Calculated properties

According to r²SCAN, the Ba-La-Pt-Zn compound BaLaPt2Zn2 (P-3m1) has a 5d-projected local density of states at the Fermi level per eV per barium atom of 0.90, a 5d-projected local density of states at the Fermi level per eV per lanthanum atom of 1.23, a 4f-projected local density of states at the Fermi level per eV per lanthanum atom of 0.10, a 5d-projected local density of states at the Fermi level per eV per platinum atom of 0.17 and a 3d-projected local density of states at the Fermi level per eV per zinc atom of 0.009.
At the r2SCAN + spin-orbit coupling level, C28H18N4O8Zn2 (P-1) shows a SOC-induced valence-band spin splitting of 0.00 meV, a k-linear spin-splitting coefficient of the valence band of 0.00 eV Å, a conduction-band spin splitting of 0.00 meV and a conduction-band spin-splitting coefficient α of 0.00 eV Å.
According to r2SCAN shifted to the HSE06 gap, monoclinic gadolinium(III) oxide has a photon energy at which the direct absorption coefficient reaches 1 μm⁻¹ of 5.54 eV, a calculated absorption onset energy minus bandgap of 0.25 eV, a photon energy at which the direct absorption coefficient reaches 10 μm⁻¹ of 6.05 eV, a linear absorption coefficient (direct transitions, 589 nm) of 0.00 per μm and an ideal PCE at 0.5 μm absorber thickness (direct transitions only) of 0.0 %.
At the r²SCAN level, the copper tantalum sulfide Cu3Ta8S24 (Pm) shows a DOS at EF of 0.14 per eV per atom.